{"formula": "cubic RhSi", "sg": "P213, no. 198", "case": "freestanding nanowire (growth direction [111], diameter 0.75 nm), 28 atoms/cell, cell formula Rh14Si14, 300 K, I ∥ wire axis", "xc": "RPBE on rescaled r2SCAN geometries", "remark": "not checked against measurements; partly reconstructed from the ideal cut; gapped, so only thermal carriers conduct and the value is very unsure", "ballistic conductance G_b [G₀]": 0.212, "ballistic conductance per unit area [×10¹⁵ S/m²]": 0.0361, "ballistic conductance per unit area normalised by its bulk value": 0.344, "CRTA conductivity divided by the bulk value at identical τ": 0.115}
{"formula": "Ag", "sg": "Fm-3m", "case": "free-standing 0.57 nm diameter [100] nanowire, 6 atoms per repeat, 300 K, current along the wire", "xc": "RPBE on rescaled r2SCAN geometries", "remark": "not checked against measurements; very sensitive to the Fermi level", "ballistic conductance G_b [G₀]": 2.25, "ballistic conductance per unit area [×10¹⁵ S/m²]": 0.656, "ballistic conductance per unit area normalised by its bulk value": 0.798, "CRTA conductivity divided by the bulk value at identical τ": 0.619}
{"formula": "RhAl", "sg": "Pm-3m", "case": "free-standing 0.8 nm diameter [110] nanowire, 16 atoms per repeat, as Al8Rh8, 300 K, current along the wire", "xc": "DFT-r2SCAN", "remark": "not checked against measurements; very sensitive to the Fermi level", "ballistic conductance G_b [G₀]": 3.44, "ballistic conductance per unit area [×10¹⁵ S/m²]": 0.532, "ballistic conductance per unit area normalised by its bulk value": 1.29, "CRTA conductivity divided by the bulk value at identical τ": 0.984}
{"formula": "Pd2Si", "sg": "P-62m", "case": "free-standing 0.47 nm diameter [2-1-10] nanowire, 8 atoms per repeat, as Pd5Si3, 300 K, current along the wire", "xc": "PBEsol on rescaled r2SCAN geometries", "remark": "not checked against measurements; partly reconstructed from the ideal cut; functionals differ widely on its moments; another spin state competes", "ballistic conductance G with a rigid -0.2 eV shift of the Fermi level [G₀]": 1.18, "ballistic conductance G with a rigid -0.1 eV shift of the Fermi level [G₀]": 1.51, "ballistic conductance G with a rigid +0.1 eV shift of the Fermi level [G₀]": 1.49, "ballistic conductance G with a rigid +0.2 eV shift of the Fermi level [G₀]": 1.02}